Formula	Symmetry	Case	Method	Result
TaMoAu2	Cmmm	on the lattice of TaMoIr2	r2SCAN-L	average DOS within approximately ±0.2 eV of the Fermi level 0.899 states/eV per atom; mean Fermi speed 3.648 10⁵ m/s
Ga5N2As3	R3m, no. 160	at a pressure of 12 GPa	r2SCAN+D3(BJ)-ATM	volume 16.0 Å3/atom